Calculated properties

When V₂Ti₄W₂Ta [C2/m, No. 12] is calculated with MACE-MPA-0 (machine-learned potential), the bulk modulus B is 139 GPa.